Simulation summary

cubic Y2O3, substitutional copper on the yttrium site, charge +1, spin 1/2, on the Y site with 6 O at a mean 2.28 Å, about C1 symmetry, nucleus: Y with 6 O at 2.20 to 2.29 Å, 2.27 Å from the atom with the most spin | PBEsol on HSE06 geometries (remark: hardly checked against measurements for such a metal; the isotropic part lacks core polarization) | isotropic hyperfine constant a of yttrium-89 6.90 MHz | anisotropic ⁸⁹Y hyperfine parameter b (A∥ = a + 2b) 0.00 MHz